IrMo2Ti (space group F-43m, cubic)
functional: DFT-LDA
electronic DOS in a window of about ±0.2 eV centered on the Fermi energy: 0.816 states/eV per atom
Fermi-surface average of vF: 3.348 10⁵ m/s

TiMoCu (space group P4/nmm), -1.5% biaxial strain in the (100) plane
functional: TASK
electronic DOS in a window of about ±0.2 eV centered on the Fermi energy: 0.453 states/eV per atom

Cu3PtTa2 (space group R-3m, rhombohedral)
functional: HISS
electronic DOS in a window of about ±0.2 eV centered on the Fermi energy: 0.547 states/eV per atom

NbZr2S3Te3 (space group Cm)
functional: HSE06+D3(BJ)
electronic DOS in a window of about ±0.2 eV centered on the Fermi energy: 0.347 states/eV per atom

S2Se4V3 (space group P-3m1, trigonal), on the lattice of Sn3S2Se4
functional: r2SCAN+D3(BJ)
electronic DOS in a window of about ±0.2 eV centered on the Fermi energy: 0.778 states/eV per atom
spin polarization P close to the Fermi level: 84.07 %
max. atomic spin moment ms: 1.582 μB

CuAl2-type NiTa2, +2% biaxial strain in the (100) plane
functional: r2SCAN meta-GGA
electronic DOS in a window of about ±0.2 eV centered on the Fermi energy: 0.864 states/eV per atom
total energy per atom referenced to zero strain: 13.60 meV/atom
mean in-plane stress σ∥ (positive = tensile): 6.847 GPa

LaSc2NO2 (space group P-3m1)
functional: BEEF-vdW
electronic DOS in a window of about ±0.2 eV centered on the Fermi energy: 0.244 states/eV per atom

PdPtTi6 (space group Pm-3, cubic)
functional: r2SCAN+D3(BJ)-ATM
electronic DOS in a window of about ±0.2 eV centered on the Fermi energy: 1.200 states/eV per atom

MoIr3 (space group Pm-3m)
functional: HSE06 hybrid DFT
electronic DOS in a window of about ±0.2 eV centered on the Fermi energy: 0.649 states/eV per atom
Fermi-surface average of vF: 5.283 10⁵ m/s

AuSbSn2 (space group R-3m, rhombohedral)
functional: r2SCAN meta-GGA
electronic DOS in a window of about ±0.2 eV centered on the Fermi energy: 0.395 states/eV per atom
Fermi-surface average of vF: 10.31 10⁵ m/s
free-carrier plasma energy averaged over all directions: 7.578 eV
unscreened plasma frequency along c: 7.762 eV
⟨ρλ⟩ (orientational average): 11.14 10⁻¹⁶ Ω m²
in-plane ρ0 × λ (⊥ c): 11.54 10⁻¹⁶ Ω m²

MoS2Se2V (space group P3m1, trigonal), at 2 GPa
functional: r2SCAN+D3(BJ)
electronic DOS in a window of about ±0.2 eV centered on the Fermi energy: 0.151 states/eV per atom
spin polarization P close to the Fermi level: -63.85 %
max. atomic spin moment ms: 0.955 μB

orthorhombic platinum silicide, +3% biaxial strain in the (100) plane
functional: DFT-LDA
electronic DOS in a window of about ±0.2 eV centered on the Fermi energy: 0.257 states/eV per atom
total energy per atom referenced to zero strain: 24.83 meV/atom
mean in-plane stress σ∥ (positive = tensile): 8.488 GPa

Sr2CuO3 (space group Immm), +2% uniaxial strain along [001]
functional: HSE06 hybrid DFT
electronic DOS in a window of about ±0.2 eV centered on the Fermi energy: 0.091 states/eV per atom
total energy per atom referenced to zero strain: 2.724 meV/atom
uniaxial stress σ (positive in tension): 2.948 GPa

AgAlScZn (space group F-43m, cubic)
functional: HSE06 hybrid DFT
electronic DOS in a window of about ±0.2 eV centered on the Fermi energy: 0.249 states/eV per atom
Fermi-surface average of vF: 9.783 10⁵ m/s

ZrRuSn (space group P-62m)
functional: GGA-PBEsol
electronic DOS in a window of about ±0.2 eV centered on the Fermi energy: 0.591 states/eV per atom
G_Hill: 45.47 GPa
Young's modulus E in the Hill approximation: 125.0 GPa
elastic constant C11: 230.6 GPa
elastic constant C12: 189.3 GPa
elastic constant C13: 118.8 GPa

Hf2TiV (space group F-43m, cubic)
functional: AM05
electronic DOS in a window of about ±0.2 eV centered on the Fermi energy: 1.806 states/eV per atom
Fermi-surface average of vF: 2.953 10⁵ m/s
spin polarization P close to the Fermi level: -11.63 %
max. atomic spin moment ms: 1.021 μB